Computed values

Crystal; Symmetry; System; Method; Remark; Result
rock-salt SnTe; Fm-3m; Zr substituting for Sn, 1 in 16; r²SCAN; doubtful: the moment doesn't fit the electron count, so bands are partly filled on this k-mesh; "net spin moment of the cell 1.361 μB; largest spin moment on one atom 0.788 μB"
Ga₂AlAs₂Sb; Pm; neutral V_{As} center (site 4 of 4), simulation box of 24 atoms; PBE0; doubtful; "net spin moment of the cell 0.000 μB; largest spin moment on one atom 0.000 μB"
CsLiCdO2; C2/m; neutral Cd vacancy, 30-atom cell; mTASK; -; "net spin moment of the cell 2 μB; largest spin moment on one atom 0.391 μB"
In₃PAs₂; Pm; Fe_{In} center (site 3 of 6), 16.7% Fe-doped; PBEsol+SOC; doubtful: the moment doesn't fit the electron count, so bands are partly filled on this k-mesh; "net spin moment of the cell 3.884 μB; largest spin moment on one atom 3.080 μB; largest orbital moment on one atom, in size 0.109 μB"
WMoS3Se; P-1; Sb substituting for Mo, 1 in 4; r²SCAN+D3(BJ); doubtful; "net spin moment of the cell 0.125 μB; largest spin moment on one atom 0.071 μB"
cubic CaSiO₃ perovskite; Pm3̄m; Co_{Ca} center, 1 of 7 replaced; r²SCAN; -; "net spin moment of the cell 3 μB; largest spin moment on one atom 2.703 μB"
CrNi7; P-6m2; Co substituting for Ni (site 3 of 3), 1 in 21; HISS; doubtful: the cells may be in different spin or electronic states, so their differences needn't come from the stated change; net spin moment of the cell 29.88 μB
Ba2BiTaO6; R-3; Ge substituting for Ta, 1 in 4; LDA; doubtful; net spin moment of the cell 0.964 μB
portlandite CaH₂O₂; -; neutral V_{Ca} center, simulation box of 45 atoms; r²SCAN; -; "net spin moment of the cell 2 μB; largest spin moment on one atom 0.110 μB"
KNaGdTaO5; P4/nmm; Cl substituting for O (6-fold site), 1 in 20; PBEsol+SOC; doubtful; "net spin moment of the cell 28.78 μB; largest spin moment on one atom 6.744 μB; largest orbital moment on one atom, in size 0.018 μB"
Sr2AlNbO6; Fm-3m; Ga substituting for Nb, 1 in 4; r²SCAN+rVV10; doubtful; net spin moment of the cell 2 μB
Na₂SO₃; P3̄; neutral V_{S} center, simulation box of 36 atoms; r²SCAN; -; "net spin moment of the cell 4 μB; largest spin moment on one atom 1.219 μB"
MgCeNi₄; F4̄3m; Fe_{Ni} center, 1 of 32 replaced; r²SCAN; doubtful: the moment doesn't fit the electron count, so bands are partly filled on this k-mesh; "net spin moment of the cell 3.334 μB; largest spin moment on one atom 2.805 μB"
MgCdZn₈Te₁₀; P1; neutral V_{Zn} center (site 2 of 8), simulation box of 40 atoms; AK13; doubtful: the moment doesn't fit the electron count, so bands are partly filled on this k-mesh; "net spin moment of the cell 1.779 μB; largest spin moment on one atom 0.246 μB"
AlN; F4̄3m; Mn_{Al} center, 1 of 27 replaced; r²SCAN+rVV10; -; "net spin moment of the cell 4 μB; largest spin moment on one atom 3.372 μB"
trigonal silver fulminate (AgNCO); R-3; P substituting for O, 1 in 6; AM05; doubtful; "net spin moment of the cell 0.500 μB; largest spin moment on one atom 0.219 μB"